GeHF5 (No. 9) | r2SCAN+rVV10 | density-of-states mass of conduction electrons 0.80 mₑ | effective density of states at the conduction band edge at 300 K 1.8e+19 per cm³ | energy of the next conduction band above the lowest one 1.79 eV | effective mass of holes 16 mₑ | hole DOS mass mdh 16 mₑ | hole effective density of states (Nv) at 300 K 1.6e+21 per cm³
Ra2NdCu2NbO8 (No. 123) | r²SCAN | density-of-states mass of conduction electrons 1.8 mₑ | effective density of states at the conduction band edge at 300 K 6.1e+19 per cm³ | energy offset of the next same-spin conduction band 0.00 eV | effective mass of holes 0.62 mₑ | hole DOS mass mdh 3.2 mₑ | hole effective density of states (Nv) at 300 K 1.4e+20 per cm³
LaBi2TaO7 (No. 74) | r²SCAN | density-of-states mass of conduction electrons 1.6 mₑ | effective density of states at the conduction band edge at 300 K 4.9e+19 per cm³ | energy of the next conduction band above the lowest one 0.10 eV | effective mass of holes 2.5 mₑ | hole DOS mass mdh 3.3 mₑ | hole effective density of states (Nv) at 300 K 1.5e+20 per cm³
Rb3BiO3 (P213) | r²SCAN | density-of-states mass of conduction electrons 4.5 mₑ | effective density of states at the conduction band edge at 300 K 2.4e+20 per cm³ | energy of the next conduction band above the lowest one 0.00 eV | effective mass of holes 17 mₑ | hole DOS mass mdh 27 mₑ | hole effective density of states (Nv) at 300 K 3.6e+21 per cm³
LaSc3Te6 (No. 11) | r2SCAN+rVV10 | density-of-states mass of conduction electrons 1.2 mₑ | effective density of states at the conduction band edge at 300 K 3.5e+19 per cm³ | energy of the next conduction band above the lowest one 0.20 eV | effective mass of holes 0.47 mₑ | hole DOS mass mdh 0.81 mₑ | hole effective density of states (Nv) at 300 K 1.8e+19 per cm³
La2AuInTe5 (No. 36) | r2SCAN+rVV10 | density-of-states mass of conduction electrons 0.28 mₑ | effective density of states at the conduction band edge at 300 K 3.7e+18 per cm³ | energy of the next conduction band above the lowest one 0.48 eV | effective mass of holes 0.82 mₑ | hole DOS mass mdh 1.7 mₑ | hole effective density of states (Nv) at 300 K 5.7e+19 per cm³
KSrScCl6 (No. 163) | r2SCAN+rVV10 | density-of-states mass of conduction electrons 31 mₑ | effective density of states at the conduction band edge at 300 K 4.4e+21 per cm³ | energy of the next conduction band above the lowest one 0.00 eV | effective mass of holes 5.7 mₑ | hole DOS mass mdh 11 mₑ | hole effective density of states (Nv) at 300 K 9.5e+20 per cm³
EuCm3(PO4)4 (No. 8) | r²SCAN | density-of-states mass of conduction electrons 17 mₑ | effective density of states at the conduction band edge at 300 K 1.7e+21 per cm³ | energy offset of the next same-spin conduction band 4.35 eV | energy of the opposite-spin conduction band minimum above the CBM 3.93 eV | effective mass of holes 22 mₑ | hole DOS mass mdh 14 mₑ
KZnInF6 (No. 163) | r²SCAN | density-of-states mass of conduction electrons 0.64 mₑ | effective density of states at the conduction band edge at 300 K 1.3e+19 per cm³ | energy of the next conduction band above the lowest one 0.55 eV | effective mass of holes 31 mₑ | hole DOS mass mdh 27 mₑ | hole effective density of states (Nv) at 300 K 3.5e+21 per cm³
Hf2NiRuSb2 (I-42d) | r²SCAN | density-of-states mass of conduction electrons 1.1 mₑ | effective density of states at the conduction band edge at 300 K 3.1e+19 per cm³ | energy of the next conduction band above the lowest one 0.00 eV | effective mass of holes 0.67 mₑ | hole DOS mass mdh 0.62 mₑ | hole effective density of states (Nv) at 300 K 1.2e+19 per cm³
Ba4HfRu3O12 (No. 166) | r²SCAN | density-of-states mass of conduction electrons 5.8 mₑ | effective density of states at the conduction band edge at 300 K 3.5e+20 per cm³ | energy offset of the next same-spin conduction band 0.00 eV | effective mass of holes 8.2 mₑ | hole DOS mass mdh 8.9 mₑ | hole effective density of states (Nv) at 300 K 6.6e+20 per cm³
NiO2 (P63/mmc) | r2SCAN+U+rVV10 | density-of-states mass of conduction electrons 3.7 mₑ | effective density of states at the conduction band edge at 300 K 1.8e+20 per cm³ | energy of the next conduction band above the lowest one 0.17 eV | effective mass of holes 2.2 mₑ | hole DOS mass mdh 7.7 mₑ | hole effective density of states (Nv) at 300 K 5.3e+20 per cm³
Li2ZnSiTe4 (No. 82) | r2SCAN+rVV10 | density-of-states mass of conduction electrons 0.77 mₑ | effective density of states at the conduction band edge at 300 K 1.7e+19 per cm³ | energy of the next conduction band above the lowest one 0.83 eV | effective mass of holes 0.61 mₑ | hole DOS mass mdh 0.60 mₑ | hole effective density of states (Nv) at 300 K 1.2e+19 per cm³
BeAl2Se4 (No. 82) | r²SCAN | density-of-states mass of conduction electrons 0.46 mₑ | effective density of states at the conduction band edge at 300 K 7.7e+18 per cm³ | energy of the next conduction band above the lowest one 0.00 eV | effective mass of holes 0.88 mₑ | hole DOS mass mdh 4.4 mₑ | hole effective density of states (Nv) at 300 K 2.3e+20 per cm³
digallium pentatelluride (No. 87) | r2SCAN+rVV10 | density-of-states mass of conduction electrons 0.56 mₑ | effective density of states at the conduction band edge at 300 K 1.1e+19 per cm³ | energy of the next conduction band above the lowest one 0.58 eV | effective mass of holes 0.49 mₑ | hole DOS mass mdh 2.5 mₑ | hole effective density of states (Nv) at 300 K 1e+20 per cm³
CaZnGe2O6 (C2/c) | r²SCAN | density-of-states mass of conduction electrons 0.39 mₑ | effective density of states at the conduction band edge at 300 K 6.1e+18 per cm³ | energy of the next conduction band above the lowest one 2.19 eV | effective mass of holes 5.3 mₑ | hole DOS mass mdh 14 mₑ | hole effective density of states (Nv) at 300 K 1.3e+21 per cm³